{"formula": "tetragonal K2MgCl2I2", "sg": "I4/mmm", "case": "point defect Vac_Mg^{×}, 35-atom cell, from the pure elements", "xc": "DFT-PBEsol", "formation energy [eV]": 5.6}
{"formula": "monoclinic CrF5", "sg": "C2/c", "case": "point defect Cl_F (site 2 of 3), 1 in 30", "xc": "HLE17", "net spin moment of the cell [μB]": 6, "largest spin moment on one atom [μB]": 1.802}
{"formula": "monoclinic La5Ni5Cu2", "sg": "C2/m", "case": "point defect Y_La (11-fold site), 1 in 15", "xc": "r²SCAN+SOC", "density of states within about 0.4 eV of the Fermi level [states/eV per atom]": 0.664}
{"formula": "monoclinic Cd2Ir2Al3Sn", "sg": "Cm", "xc": "DFT-PBEsol", "density of states within about 0.4 eV of the Fermi level [states/eV per atom]": 0.343, "energy of mixing from CdIrSn2 and CdIrAl2 in the Cmcm structure [meV/atom]": -11.58}
{"formula": "Ti4In2C", "sg": "I41/amd", "xc": "DFT-HSE06", "density of states within about 0.4 eV of the Fermi level [states/eV per atom]": 0.556}
{"formula": "monoclinic Mo2AsS2", "sg": "P21/m", "xc": "PET-OMAD-S (machine-learned potential)", "formation energy [eV per atom]": -0.7}
{"formula": "tetragonal AgIn5", "sg": "P4/mmm", "case": "(110) face, 6.9 Å film", "xc": "DFT (LDA)", "work function [eV]": 4.3}
{"formula": "orthorhombic PbSn2S2Se", "sg": "Cmc21", "xc": "MS0", "remark": "doubtful: it includes the strain energy of another functional's geometry", "formation energy [eV per atom]": -0.4}
{"formula": "SiGe", "sg": "R3", "case": "B substituting for Si (site 3 of 4), 1 in 24", "xc": "DFT (LDA)", "remark": "doubtful: it includes the strain energy of another functional's geometry", "substitution energy [eV]": 0.6}
{"formula": "monoclinic Ta2PdS6", "sg": "C2/m", "case": "point defect Se_S (site 2 of 3), 1 in 18", "xc": "r²SCAN+D3(BJ)", "substitution energy [eV]": 0.4}
{"formula": "MnCoS2", "sg": "P-4m2", "xc": "TM", "calculated band gap [eV]": 0.0}
{"formula": "A15 Mo3Sn", "sg": "Pm-3n", "case": "Ge substituting for Mo, 1 in 24", "xc": "DFT-PBEsol", "substitution energy [eV]": 1.3}